Relaxed structures from a DFT study of the etch step (*N)2(*NH)SiCl + HF(g) + H2O(g) → (*N)2SiClF + *NH2 + H2O(g) (HF breaking the Si-N back bond (to *NH), with H2O as the proton's relay) on β-Si3N4(0001) with 6.0 Cl and 6.0 NH per nm²

They can include metastable forms, forms that only their symmetry keeps from distorting, and reference structures, such as a clean host or a free molecule. Many lattices were held, and may come from another functional. Learned potentials proposed many of the starting structures, and made any amorphous part.

A slab (9 Cl, 1 F, 30 H, 60 N, 1 O and 45 Si atoms), relaxed in r2SCAN+rVV10 with the first 60 atoms held:
146
Lattice="13.1581 0 0 -6.5791 11.3953 0 0 0 25" pbc="T T F"
H 10.907 0.976 6
H 6.859 1.361 6
H 1.971 1.461 6
H 4.328 4.775 6
H 0.28 5.159 6
H 8.55 5.26 6
H -2.251 8.573 6
H 6.859 8.958 6
H 1.971 9.058 6
H 4.546 1.866 6.36
H -0.657 2.727 6.36
H 9.269 3.005 6.359
H -2.033 5.664 6.36
H 5.922 6.525 6.36
H 2.689 6.803 6.359
H 4.546 9.463 6.36
H -0.657 10.323 6.36
H -3.89 10.602 6.359
N 8.772 0 7.197
Si 10.487 0.212 7.197
Si 7.731 1.379 7.197
Si 1.52 2.207 7.197
N -0.203 2.392 7.197
N 4.609 2.426 7.197
N 8.752 2.779 7.197
N 2.193 3.798 7.197
Si 3.908 4.011 7.197
Si 1.152 5.177 7.197
Si 8.099 6.006 7.197
N -1.97 6.225 7.197
N 6.376 6.191 7.197
N 2.173 6.577 7.197
N -4.386 7.597 7.197
Si -2.672 7.809 7.197
Si 7.731 8.975 7.197
Si 1.52 9.804 7.197
N -0.203 9.989 7.197
N 4.609 10.023 7.197
N -4.406 10.375 7.197
N 4.386 0 8.649
N 10.985 1.02 8.649
N 1.97 1.372 8.649
N 6.783 1.406 8.649
Si 5.059 1.591 8.649
Si -1.152 2.42 8.649
Si 9.251 3.586 8.649
N -2.193 3.799 8.649
N 4.406 4.818 8.649
N 0.203 5.205 8.649
N 8.549 5.171 8.649
Si -1.52 5.389 8.649
Si 5.427 6.218 8.649
Si 2.672 7.384 8.649
N 4.386 7.597 8.649
N -2.173 8.617 8.649
N 1.97 8.969 8.649
N 6.782 9.003 8.649
Si 5.059 9.188 8.649
Si -1.152 10.017 8.649
Si -3.908 11.183 8.649
N 8.772 0 10.103
Si 10.489 0.206 10.097
Si 7.736 1.383 10.098
Si 1.511 2.21 10.097
N -0.216 2.387 10.1
N 4.617 2.419 10.096
N 8.755 2.789 10.097
N 2.192 3.799 10.103
Si 3.908 4.004 10.097
Si 1.156 5.182 10.099
Si 8.093 6.007 10.098
N -1.962 6.216 10.098
N 6.366 6.188 10.097
N 2.176 6.587 10.096
N -4.386 7.597 10.105
Si -2.669 7.801 10.098
Si 7.737 8.98 10.095
Si 1.512 9.806 10.097
N -0.215 9.985 10.098
N 4.619 10.017 10.095
N -4.405 10.387 10.096
N 1.982 1.384 11.548
N 6.784 1.388 11.548
N 4.388 4.826 11.548
N -2.192 8.622 11.55
N 1.981 8.978 11.548
N 6.785 8.988 11.548
N 4.385 0.001 11.646
N 10.97 1.022 11.551
Si 5.069 1.589 11.556
Si -1.157 2.41 11.565
Si 9.25 3.595 11.557
N -2.191 3.795 11.648
N 0.207 5.188 11.551
N 8.564 5.182 11.55
Si -1.509 5.383 11.558
Si 5.418 6.212 11.554
Si 2.67 7.393 11.554
N 4.386 7.598 11.64
Si 5.068 9.184 11.552
Si -1.163 10.009 11.556
Si -3.91 11.196 11.554
N -0.142 2.381 12.935
N 4.582 2.484 12.919
N 8.721 2.724 12.921
N 6.436 6.194 12.919
N -2.006 6.275 12.921
N 2.149 6.523 12.918
N -0.147 9.984 12.922
N 4.575 10.071 12.918
N -4.438 10.323 12.919
Si 10.459 0.215 12.988
Si 7.734 1.355 12.99
Si 1.538 2.225 12.99
Si 3.883 4.02 12.989
Si 1.154 5.159 12.998
Si 8.114 6.018 12.993
Si -2.693 7.813 12.991
Si 7.74 8.952 12.981
Si 1.531 9.817 12.987
N 2.191 3.8 13.057
N 8.77 7.596 13.063
N 2.187 11.391 13.053
H 4.584 1.957 13.784
H -0.583 2.665 13.804
H 9.179 2.988 13.786
H -1.98 5.753 13.79
H 5.968 6.408 13.791
H 2.598 6.793 13.785
H 4.524 9.523 13.769
H -0.603 10.253 13.786
H -3.947 10.564 13.772
Cl 10.953 1.092 14.785
Cl 2.093 1.343 14.78
Cl 6.723 1.349 14.792
Cl 4.385 4.896 14.793
Cl 8.614 5.146 14.793
Cl 0.149 5.158 14.787
Cl -2.198 8.698 14.791
Cl 2.048 8.945 14.79
Cl 6.725 8.958 14.798
H -6.31 11.2 16.245
F -0.385 2.686 16.709
H -0.177 1.773 16.89
O 0.108 0.197 17.114
H 5.899 11.147 17.444

A slab (9 Cl, 1 F, 30 H, 60 N, 1 O and 45 Si atoms), relaxed in r2SCAN+rVV10 with the first 60 atoms held:
146
Lattice="13.1581 0 0 -6.5791 11.3953 0 0 0 25" pbc="T T F"
H 10.907 0.976 6
H 6.859 1.361 6
H 1.971 1.461 6
H 4.328 4.775 6
H 0.28 5.159 6
H 8.55 5.26 6
H -2.251 8.573 6
H 6.859 8.958 6
H 1.971 9.058 6
H 4.546 1.866 6.36
H -0.657 2.727 6.36
H 9.269 3.005 6.359
H -2.033 5.664 6.36
H 5.922 6.525 6.36
H 2.689 6.803 6.359
H 4.546 9.463 6.36
H -0.657 10.323 6.36
H -3.89 10.602 6.359
N 8.772 0 7.197
Si 10.487 0.212 7.197
Si 7.731 1.379 7.197
Si 1.52 2.207 7.197
N -0.203 2.392 7.197
N 4.609 2.426 7.197
N 8.752 2.779 7.197
N 2.193 3.798 7.197
Si 3.908 4.011 7.197
Si 1.152 5.177 7.197
Si 8.099 6.006 7.197
N -1.97 6.225 7.197
N 6.376 6.191 7.197
N 2.173 6.577 7.197
N -4.386 7.597 7.197
Si -2.672 7.809 7.197
Si 7.731 8.975 7.197
Si 1.52 9.804 7.197
N -0.203 9.989 7.197
N 4.609 10.023 7.197
N -4.406 10.375 7.197
N 4.386 0 8.649
N 10.985 1.02 8.649
N 1.97 1.372 8.649
N 6.783 1.406 8.649
Si 5.059 1.591 8.649
Si -1.152 2.42 8.649
Si 9.251 3.586 8.649
N -2.193 3.799 8.649
N 4.406 4.818 8.649
N 0.203 5.205 8.649
N 8.549 5.171 8.649
Si -1.52 5.389 8.649
Si 5.427 6.218 8.649
Si 2.672 7.384 8.649
N 4.386 7.597 8.649
N -2.173 8.617 8.649
N 1.97 8.969 8.649
N 6.782 9.003 8.649
Si 5.059 9.188 8.649
Si -1.152 10.017 8.649
Si -3.908 11.183 8.649
Si 10.486 0.193 10.086
Si 7.742 1.37 10.089
N -0.208 2.385 10.084
N 4.62 2.43 10.087
N 8.761 2.78 10.092
N 2.192 3.781 10.121
Si 3.903 4.011 10.094
Si 1.159 5.163 10.099
Si 8.091 6.014 10.095
N -1.945 6.226 10.099
N 6.367 6.19 10.091
N 2.16 6.584 10.094
N -4.383 7.6 10.101
Si -2.667 7.81 10.1
Si 7.739 8.989 10.098
Si 1.505 9.798 10.099
N -0.219 9.986 10.098
N 4.62 10.015 10.094
N -4.411 10.404 10.108
N 2.199 11.383 10.095
Si 1.527 2.184 10.163
N 10.971 1.018 11.543
N 6.8 1.352 11.53
Si 5.092 1.614 11.542
Si -1.211 2.425 11.467
Si 9.234 3.597 11.549
N 4.337 4.883 11.519
N 8.557 5.177 11.542
Si 5.413 6.226 11.542
N -2.2 8.638 11.548
N 6.776 8.962 11.538
Si 5.069 9.182 11.55
N 4.383 0.03 11.638
N -2.201 3.811 11.629
N 0.215 5.124 11.568
Si -1.5 5.398 11.557
Si 2.665 7.388 11.552
N 4.377 7.606 11.64
N 1.967 8.968 11.552
Si -1.174 10.032 11.557
Si -3.919 11.201 11.592
N 1.948 1.38 11.673
N -0.2 2.363 12.905
N 4.8 2.638 12.86
N 8.732 2.707 12.907
N 6.429 6.18 12.906
N -1.994 6.288 12.912
N 2.146 6.51 12.918
N -0.163 9.99 12.927
N 4.59 10.085 12.91
N -4.466 10.282 12.919
Si 10.431 0.201 12.978
Si 7.731 1.346 12.98
Si 3.917 4.06 12.976
Si 1.194 5.126 13
Si 8.106 6.006 12.987
Si -2.703 7.824 12.988
Si 7.715 8.917 12.987
Si 1.511 9.803 12.993
N 2.176 11.376 13.042
N 2.226 3.763 13.123
N 8.767 7.574 13.052
Si 1.675 2.145 13.309
H -0.521 1.541 13.43
H -0.505 3.097 13.554
H 4.861 2.136 13.739
H 9.139 3.009 13.784
H -1.975 5.776 13.786
H 5.971 6.436 13.773
H 2.611 6.777 13.779
H 4.618 9.567 13.782
H -0.622 10.271 13.786
H -4.019 10.552 13.791
Cl 3.182 1.045 14.558
Cl 10.965 1.061 14.78
Cl 6.772 1.342 14.804
F 0.939 2.098 14.818
Cl 4.384 4.963 14.781
Cl 0.118 5.122 14.765
Cl 8.616 5.123 14.782
Cl -2.205 8.682 14.793
Cl 2.041 8.936 14.786
Cl 6.694 8.902 14.775
H 0.796 0.799 16.293
O 0.429 0.191 16.947
H 1.035 0.25 17.69

A slab (9 Cl, 1 F, 30 H, 60 N, 1 O and 45 Si atoms), relaxed in r2SCAN+rVV10 with the first 60 atoms held:
146
Lattice="13.1581 0 0 -6.5791 11.3953 0 0 0 25" pbc="T T F"
H 10.907 0.976 6
H 6.859 1.361 6
H 1.971 1.461 6
H 4.328 4.775 6
H 0.28 5.159 6
H 8.55 5.26 6
H -2.251 8.573 6
H 6.859 8.958 6
H 1.971 9.058 6
H 4.546 1.866 6.36
H -0.657 2.727 6.36
H 9.269 3.005 6.359
H -2.033 5.664 6.36
H 5.922 6.525 6.36
H 2.689 6.803 6.359
H 4.546 9.463 6.36
H -0.657 10.323 6.36
H -3.89 10.602 6.359
N 8.772 0 7.197
Si 10.487 0.212 7.197
Si 7.731 1.379 7.197
Si 1.52 2.207 7.197
N -0.203 2.392 7.197
N 4.609 2.426 7.197
N 8.752 2.779 7.197
N 2.193 3.798 7.197
Si 3.908 4.011 7.197
Si 1.152 5.177 7.197
Si 8.099 6.006 7.197
N -1.97 6.225 7.197
N 6.376 6.191 7.197
N 2.173 6.577 7.197
N -4.386 7.597 7.197
Si -2.672 7.809 7.197
Si 7.731 8.975 7.197
Si 1.52 9.804 7.197
N -0.203 9.989 7.197
N 4.609 10.023 7.197
N -4.406 10.375 7.197
N 4.386 0 8.649
N 10.985 1.02 8.649
N 1.97 1.372 8.649
N 6.783 1.406 8.649
Si 5.059 1.591 8.649
Si -1.152 2.42 8.649
Si 9.251 3.586 8.649
N -2.193 3.799 8.649
N 4.406 4.818 8.649
N 0.203 5.205 8.649
N 8.549 5.171 8.649
Si -1.52 5.389 8.649
Si 5.427 6.218 8.649
Si 2.672 7.384 8.649
N 4.386 7.597 8.649
N -2.173 8.617 8.649
N 1.97 8.969 8.649
N 6.782 9.003 8.649
Si 5.059 9.188 8.649
Si -1.152 10.017 8.649
Si -3.908 11.183 8.649
Si 10.502 0.197 10.1
Si 7.741 1.373 10.092
Si 1.523 2.194 10.134
N -0.217 2.4 10.107
N 4.618 2.425 10.085
N 8.756 2.783 10.092
N 2.188 3.788 10.107
Si 3.902 4.004 10.095
Si 1.155 5.171 10.097
Si 8.081 6.01 10.098
N -1.961 6.227 10.086
N 6.354 6.177 10.104
N 2.169 6.582 10.092
N 8.768 7.595 10.106
Si -2.674 7.81 10.095
Si 7.737 8.985 10.101
Si 1.514 9.801 10.1
N -0.209 9.989 10.093
N 4.629 10.013 10.103
N -4.392 10.379 10.093
N 2.209 11.39 10.11
N 6.796 1.378 11.535
Si 5.084 1.599 11.538
Si -1.223 2.454 11.5
Si 9.213 3.606 11.549
Si -1.52 5.414 11.544
Si 2.678 7.387 11.547
N -2.18 8.618 11.541
N 1.973 8.964 11.55
Si -1.163 10.016 11.549
N 4.398 0.016 11.613
N 11.002 1.019 11.572
N 1.939 1.351 11.593
N 10.93 3.831 11.608
N 4.34 4.824 11.553
N 0.196 5.159 11.555
N 8.536 5.182 11.551
Si 5.4 6.188 11.565
N 4.39 7.594 11.636
N 6.8 9.004 11.563
Si 5.083 9.176 11.564
Si -3.893 11.183 11.557
N 4.646 2.512 12.891
N 8.727 2.711 12.91
N 6.416 6.174 12.931
N -2.013 6.285 12.91
N 2.179 6.484 12.902
N -0.156 9.988 12.92
N 4.561 10.059 12.923
N -4.284 10.234 12.912
Si 10.44 0.193 12.995
Si 7.726 1.349 12.986
N -0.289 2.611 13.027
Si 3.814 3.973 12.98
Si 1.192 5.126 12.978
Si 8.094 6.016 12.998
Si -2.705 7.831 12.992
Si 7.764 8.962 13.002
Si 1.519 9.802 12.99
N 2.176 11.379 13.043
N 2.111 3.689 13.065
N 8.764 7.579 13.061
Si 1.478 2.001 13.17
H -0.468 3.544 13.399
F 0.625 0.627 13.679
H -0.781 2.015 13.712
H 4.593 1.963 13.741
H 9.132 3.018 13.786
H -2.035 5.758 13.775
H 5.945 6.395 13.801
H 2.639 6.744 13.767
H 4.579 9.535 13.79
H -0.618 10.243 13.785
H -3.976 10.631 13.795
Cl 10.902 1.068 14.811
Cl 6.732 1.352 14.788
Cl 4.307 4.896 14.773
Cl 8.616 5.128 14.791
Cl 0.158 5.222 14.784
Cl -2.168 8.648 14.808
Cl 2.029 8.917 14.78
Cl 6.748 8.996 14.79
Cl 2.67 1.564 14.945
H 0.355 0.32 15.857
O 0.085 0.455 16.774
H 0.904 0.702 17.214

A slab (9 Cl, 1 F, 30 H, 60 N, 1 O and 45 Si atoms), relaxed in r2SCAN+rVV10 with the first 60 atoms held:
146
Lattice="13.1581 0 0 -6.5791 11.3953 0 0 0 25" pbc="T T F"
H 10.907 0.976 6
H 6.859 1.361 6
H 1.971 1.461 6
H 4.328 4.775 6
H 0.28 5.159 6
H 8.55 5.26 6
H -2.251 8.573 6
H 6.859 8.958 6
H 1.971 9.058 6
H 4.546 1.866 6.36
H -0.657 2.727 6.36
H 9.269 3.005 6.359
H -2.033 5.664 6.36
H 5.922 6.525 6.36
H 2.689 6.803 6.359
H 4.546 9.463 6.36
H -0.657 10.323 6.36
H -3.89 10.602 6.359
N 8.772 0 7.197
Si 10.487 0.212 7.197
Si 7.731 1.379 7.197
Si 1.52 2.207 7.197
N -0.203 2.392 7.197
N 4.609 2.426 7.197
N 8.752 2.779 7.197
N 2.193 3.798 7.197
Si 3.908 4.011 7.197
Si 1.152 5.177 7.197
Si 8.099 6.006 7.197
N -1.97 6.225 7.197
N 6.376 6.191 7.197
N 2.173 6.577 7.197
N -4.386 7.597 7.197
Si -2.672 7.809 7.197
Si 7.731 8.975 7.197
Si 1.52 9.804 7.197
N -0.203 9.989 7.197
N 4.609 10.023 7.197
N -4.406 10.375 7.197
N 4.386 0 8.649
N 10.985 1.02 8.649
N 1.97 1.372 8.649
N 6.783 1.406 8.649
Si 5.059 1.591 8.649
Si -1.152 2.42 8.649
Si 9.251 3.586 8.649
N -2.193 3.799 8.649
N 4.406 4.818 8.649
N 0.203 5.205 8.649
N 8.549 5.171 8.649
Si -1.52 5.389 8.649
Si 5.427 6.218 8.649
Si 2.672 7.384 8.649
N 4.386 7.597 8.649
N -2.173 8.617 8.649
N 1.97 8.969 8.649
N 6.782 9.003 8.649
Si 5.059 9.188 8.649
Si -1.152 10.017 8.649
Si -3.908 11.183 8.649
Si 10.5 0.211 10.112
Si 7.725 1.378 10.099
N -0.209 2.383 10.129
N 4.616 2.42 10.081
N 8.723 2.786 10.081
N 2.199 3.792 10.148
Si 3.91 4.006 10.091
Si 1.153 5.175 10.101
Si 8.084 6.014 10.093
N -1.956 6.244 10.076
N 6.362 6.204 10.089
N 2.182 6.572 10.087
N 8.77 7.596 10.107
Si -2.673 7.811 10.094
Si 7.726 8.969 10.097
Si 1.521 9.788 10.11
N -0.204 9.976 10.095
N 4.615 10.015 10.099
N -4.402 10.362 10.079
N 2.194 11.392 10.136
Si 1.529 2.189 10.159
Si 5.048 1.555 11.507
Si 9.203 3.618 11.521
N 10.885 3.857 11.475
N 4.423 4.826 11.533
N 0.191 5.175 11.532
Si -1.523 5.401 11.518
Si 5.425 6.236 11.548
Si -3.882 11.133 11.525
N 11.002 1.03 11.573
N 2.096 1.351 11.576
N 6.766 1.423 11.566
Si -1.227 2.495 11.55
N 8.499 5.184 11.552
Si 2.655 7.338 11.574
N 4.37 7.594 11.648
N -2.182 8.607 11.553
N 1.964 8.936 11.566
N 6.782 8.99 11.553
Si 5.06 9.179 11.558
Si -1.138 9.979 11.559
N -2.168 11.36 11.615
N 4.356 2.423 12.862
N 8.757 2.715 12.894
N 6.424 6.237 12.923
N -2.014 6.254 12.907
N 2.19 6.324 12.878
N -0.134 9.992 12.931
N 4.56 10.064 12.917
N -4.376 10.279 12.909
Si 10.474 0.218 13.012
Si 7.756 1.357 12.985
Si 3.857 4.117 12.98
Si 1.088 4.974 13.011
Si 8.097 6.027 12.998
Si -2.692 7.8 12.997
Si 7.743 8.953 12.994
Si 1.544 9.802 13
N -0.532 2.948 13.059
N 8.772 7.588 13.067
N 2.193 11.386 13.074
Si 2.366 1.963 13.226
N 2.211 3.68 13.19
H -1.278 3.395 13.579
H 4.847 2.128 13.711
H -0.146 2.251 13.676
H 9.178 3.017 13.765
H -1.908 5.765 13.789
H 5.977 6.588 13.761
H 2.52 6.669 13.774
H 4.577 9.541 13.785
H -0.602 10.279 13.784
H -3.909 10.545 13.772
F 1.049 1.219 13.877
Cl 11.003 1.024 14.818
Cl 6.715 1.45 14.758
Cl 4.539 4.82 14.775
Cl 8.593 5.122 14.786
Cl -2.161 8.647 14.797
Cl 2.063 8.863 14.759
Cl 6.735 8.991 14.789
Cl 0.214 5.312 14.859
Cl 3.307 1.124 15.05
H 0.636 0.553 15.882
O 0.356 0.516 16.804
H 1.162 0.72 17.289

A slab (9 Cl, 1 F, 30 H, 60 N, 1 O and 45 Si atoms), relaxed in r2SCAN+rVV10 with the first 60 atoms held:
146
Lattice="13.1581 0 0 -6.5791 11.3953 0 0 0 25" pbc="T T F"
H 10.907 0.976 6
H 6.859 1.361 6
H 1.971 1.461 6
H 4.328 4.775 6
H 0.28 5.159 6
H 8.55 5.26 6
H -2.251 8.573 6
H 6.859 8.958 6
H 1.971 9.058 6
H 4.546 1.866 6.36
H -0.657 2.727 6.36
H 9.269 3.005 6.359
H -2.033 5.664 6.36
H 5.922 6.525 6.36
H 2.689 6.803 6.359
H 4.546 9.463 6.36
H -0.657 10.323 6.36
H -3.89 10.602 6.359
N 8.772 0 7.197
Si 10.487 0.212 7.197
Si 7.731 1.379 7.197
Si 1.52 2.207 7.197
N -0.203 2.392 7.197
N 4.609 2.426 7.197
N 8.752 2.779 7.197
N 2.193 3.798 7.197
Si 3.908 4.011 7.197
Si 1.152 5.177 7.197
Si 8.099 6.006 7.197
N -1.97 6.225 7.197
N 6.376 6.191 7.197
N 2.173 6.577 7.197
N -4.386 7.597 7.197
Si -2.672 7.809 7.197
Si 7.731 8.975 7.197
Si 1.52 9.804 7.197
N -0.203 9.989 7.197
N 4.609 10.023 7.197
N -4.406 10.375 7.197
N 4.386 0 8.649
N 10.985 1.02 8.649
N 1.97 1.372 8.649
N 6.783 1.406 8.649
Si 5.059 1.591 8.649
Si -1.152 2.42 8.649
Si 9.251 3.586 8.649
N -2.193 3.799 8.649
N 4.406 4.818 8.649
N 0.203 5.205 8.649
N 8.549 5.171 8.649
Si -1.52 5.389 8.649
Si 5.427 6.218 8.649
Si 2.672 7.384 8.649
N 4.386 7.597 8.649
N -2.173 8.617 8.649
N 1.97 8.969 8.649
N 6.782 9.003 8.649
Si 5.059 9.188 8.649
Si -1.152 10.017 8.649
Si -3.908 11.183 8.649
N 8.772 0 10.103
Si 10.488 0.205 10.098
Si 7.736 1.383 10.098
Si 1.513 2.21 10.095
N -0.214 2.388 10.097
N 4.617 2.418 10.097
N 8.754 2.79 10.097
N 2.193 3.799 10.105
Si 3.91 4.004 10.097
Si 1.157 5.183 10.097
Si 8.092 6.008 10.098
N -1.96 6.217 10.097
N 6.365 6.186 10.097
N 2.176 6.588 10.097
N -4.385 7.597 10.103
Si -2.669 7.803 10.098
Si 7.736 8.98 10.099
Si 1.513 9.806 10.098
N -0.214 9.985 10.096
N 4.618 10.016 10.098
N -4.404 10.387 10.096
N 10.966 1.027 11.548
N 1.986 1.383 11.546
N 6.786 1.388 11.549
N 4.389 4.825 11.549
N 0.207 5.187 11.55
N 1.984 8.98 11.549
Si 5.071 1.586 11.555
Si -1.163 2.412 11.554
Si 9.247 3.597 11.557
N -2.194 3.799 11.646
N 8.562 5.183 11.55
Si -1.511 5.386 11.557
Si 5.42 6.213 11.556
Si 2.672 7.397 11.556
N 4.388 7.598 11.645
N -2.188 8.621 11.55
N 6.787 8.987 11.551
Si 5.071 9.186 11.559
Si -1.158 10.009 11.557
Si -3.907 11.19 11.555
N -2.192 11.394 11.644
N -0.141 2.391 12.918
N 4.578 2.478 12.92
N 8.718 2.727 12.921
N 6.436 6.189 12.922
N -1.997 6.278 12.923
N 2.144 6.525 12.921
N -0.14 9.989 12.92
N 4.581 10.08 12.921
N -4.434 10.324 12.921
Si 10.467 0.222 12.994
Si 7.737 1.355 12.99
Si 1.536 2.228 12.977
Si 3.889 4.018 12.99
Si 1.159 5.157 12.988
Si 8.116 6.023 12.992
Si -2.694 7.815 12.991
Si 7.733 8.955 12.997
Si 1.539 9.82 12.992
N 8.773 0.001 13.056
N 2.195 3.799 13.062
N -4.386 7.598 13.058
H 4.618 1.962 13.791
H -0.606 2.648 13.781
H 9.18 2.987 13.785
H -2.013 5.744 13.784
H 5.984 6.477 13.782
H 2.595 6.797 13.787
H 4.62 9.568 13.795
H -0.598 10.245 13.787
H -3.952 10.562 13.78
Cl 10.966 1.108 14.785
Cl 2.048 1.344 14.791
Cl 6.724 1.348 14.792
Cl 4.39 4.891 14.794
Cl 0.149 5.141 14.795
Cl 8.629 5.148 14.792
Cl -2.195 8.699 14.791
Cl 2.049 8.948 14.791
Cl 6.73 8.962 14.793
H 0.578 2.367 16.447
O -0.136 2.266 17.092
H -0.343 0.641 17.295
F 6.165 11.094 17.382
H 0.165 2.728 17.882

A slab (9 Cl, 1 F, 30 H, 60 N, 1 O and 45 Si atoms), relaxed in r2SCAN+rVV10 with the first 60 atoms held:
146
Lattice="13.1581 0 0 -6.5791 11.3953 0 0 0 25" pbc="T T F"
H 10.907 0.976 6
H 6.859 1.361 6
H 1.971 1.461 6
H 4.328 4.775 6
H 0.28 5.159 6
H 8.55 5.26 6
H -2.251 8.573 6
H 6.859 8.958 6
H 1.971 9.058 6
H 4.546 1.866 6.36
H -0.657 2.727 6.36
H 9.269 3.005 6.359
H -2.033 5.664 6.36
H 5.922 6.525 6.36
H 2.689 6.803 6.359
H 4.546 9.463 6.36
H -0.657 10.323 6.36
H -3.89 10.602 6.359
N 8.772 0 7.197
Si 10.487 0.212 7.197
Si 7.731 1.379 7.197
Si 1.52 2.207 7.197
N -0.203 2.392 7.197
N 4.609 2.426 7.197
N 8.752 2.779 7.197
N 2.193 3.798 7.197
Si 3.908 4.011 7.197
Si 1.152 5.177 7.197
Si 8.099 6.006 7.197
N -1.97 6.225 7.197
N 6.376 6.191 7.197
N 2.173 6.577 7.197
N -4.386 7.597 7.197
Si -2.672 7.809 7.197
Si 7.731 8.975 7.197
Si 1.52 9.804 7.197
N -0.203 9.989 7.197
N 4.609 10.023 7.197
N -4.406 10.375 7.197
N 4.386 0 8.649
N 10.985 1.02 8.649
N 1.97 1.372 8.649
N 6.783 1.406 8.649
Si 5.059 1.591 8.649
Si -1.152 2.42 8.649
Si 9.251 3.586 8.649
N -2.193 3.799 8.649
N 4.406 4.818 8.649
N 0.203 5.205 8.649
N 8.549 5.171 8.649
Si -1.52 5.389 8.649
Si 5.427 6.218 8.649
Si 2.672 7.384 8.649
N 4.386 7.597 8.649
N -2.173 8.617 8.649
N 1.97 8.969 8.649
N 6.782 9.003 8.649
Si 5.059 9.188 8.649
Si -1.152 10.017 8.649
Si -3.908 11.183 8.649
N 8.772 0 10.105
Si 10.488 0.205 10.097
Si 7.735 1.383 10.099
Si 1.513 2.21 10.096
N -0.214 2.388 10.096
N 4.618 2.418 10.098
N 8.755 2.788 10.097
N 2.193 3.799 10.105
Si 3.91 4.004 10.099
Si 1.158 5.183 10.096
Si 8.092 6.008 10.098
N -1.961 6.217 10.096
N 6.365 6.186 10.098
N 2.175 6.589 10.097
N -4.385 7.596 10.104
Si -2.669 7.803 10.098
Si 7.737 8.98 10.097
Si 1.513 9.806 10.098
N -0.214 9.985 10.097
N 4.619 10.016 10.097
N -4.404 10.386 10.096
N 10.969 1.026 11.549
N 1.984 1.382 11.546
N 0.206 5.188 11.549
N 8.564 5.182 11.549
N -2.187 8.621 11.55
N 6.786 8.985 11.549
N 4.386 -0.001 11.644
N 6.785 1.387 11.55
Si 5.069 1.587 11.558
Si -1.16 2.413 11.553
Si 9.248 3.596 11.556
N -2.193 3.798 11.645
N 4.386 4.824 11.551
Si -1.512 5.386 11.555
Si 5.418 6.21 11.558
Si 2.671 7.396 11.557
N 4.386 7.597 11.646
N 1.983 8.981 11.55
Si 5.071 9.184 11.557
Si -1.159 10.01 11.557
Si -3.908 11.191 11.555
N -0.14 2.391 12.918
N 4.576 2.479 12.922
N 8.721 2.724 12.919
N 6.438 6.188 12.92
N -2.002 6.277 12.92
N 2.143 6.524 12.921
N -0.141 9.991 12.921
N 4.584 10.079 12.922
N -4.436 10.319 12.918
Si 10.465 0.219 12.988
Si 7.734 1.355 12.994
Si 1.54 2.22 12.986
Si 3.89 4.02 13
Si 1.164 5.153 12.982
Si 8.116 6.02 12.991
Si -2.693 7.816 12.991
Si 7.736 8.95 12.99
Si 1.537 9.819 12.993
N 8.774 0 13.06
N 2.192 3.797 13.065
N -4.386 7.595 13.058
H 4.604 1.962 13.794
H -0.608 2.654 13.777
H 9.156 3.007 13.789
H -2.033 5.739 13.778
H 5.974 6.418 13.791
H 2.615 6.772 13.783
H 4.58 9.549 13.786
H -0.599 10.255 13.786
H -3.967 10.573 13.779
Cl 10.966 1.105 14.797
Cl 2.056 1.335 14.78
Cl 6.726 1.353 14.792
Cl 4.384 4.897 14.793
Cl 8.627 5.146 14.792
Cl 0.137 5.184 14.793
Cl -2.193 8.696 14.791
Cl 2.049 8.943 14.79
Cl 6.725 8.948 14.792
H 0.098 3.397 16.451
H 0.199 1.933 16.876
O 0.277 2.832 17.215
H 1.878 3.155 17.443
F 2.804 3.369 17.457
